First-principles data

According to MACE-MPA-0+D3(BJ) (machine-learned potential), a two-dimensional crystal of tetradymite-type Sb2SeTe2 (number of layers: 3) has a cleavage energy E_cl of 0.45 J/m^2.

At the r2SCAN level, a neutral Ti vacancy (site 1 of 3) in Ti5NbRu6 (space group I4/mmm) (24-atom cell, from the pure elements) shows an E_form of 3.61 eV.

At the MACE-MPA-0 (machine-learned potential) level, thortveitite (Sc2Si2O7) shows a heat of formation of -3.34 eV atom⁻¹.

According to PBEsol, a hexagonal MgLu(11-20) slab (space group P-6m2) (9.8 Å thin film) has an avg. NN distance r_NN of 3.210 angstrom, a distance between the top and bottom atomic planes of the slab of 8.274 angstrom and a minimum interatomic distance of 3.183 angstrom.

At the SevenNet-l3i5 (machine-learned potential) level, cubic BaSrHfTiO6 (space group F-43m) shows a bulk modulus K of 162 GPa.

According to PBEsol, an orthorhombic MnFe2Co2(010) slab (space group Imm2) (5.2 Å thin film) (remark: doubtful) has a magnetic moment per atom of 1.90 μB/atom.

According to PBEsol, a two-dimensional crystal of Sc3Sb5Te12 has a calculated electronic band gap of 0.73 eV.

At the PBE level, a tetragonal CeNi2SiGe(100) slab (space group I4mm) (4.1 Å thin film) shows an avg. NN distance r_NN of 2.371 angstrom, a distance between the top and bottom atomic planes of the slab of 3.084 angstrom and a minimum interatomic distance of 2.288 angstrom.